DFT results

We ran rev-vdW-DF2 on a bilayer of HfSSe (Se-Hf-S from the bottom) on HfSSe (S-Hf-Se from the bottom) sliding from AbC AcB to AbC BaC stacking (site letters run upward through the stack, cations lowercase and anions uppercase) (remark: not checked against measurements; sensitive to the choice of valence shells) and found that its Frenkel-Kontorova shear soliton energy is 0.672 eV/nm, its energy per unit length of a tensile strain soliton (FK model) is 1.057 eV/nm and its tensile soliton width (Frenkel-Kontorova model) is 6.87 nm.